Simulation summary

crystal, space group, system, theory, E_vac − E_CBM [eV]
Pb3Sn2Se2Te3, R3m, "(11-20) surface, 4.4 Å film", r²SCAN, 3.39
Cs2LiCrBr6 (10-10) surface, "P-3m1, no. 164", 19.3 Å film, HSE, 3.41
LaSe2 (001) surface, "P21/c, no. 14", 16.8 Å film, r²SCAN, 3.61
GaAlSb2, I-42d, "(110) surface, 17.4 Å film", r²SCAN, 4.00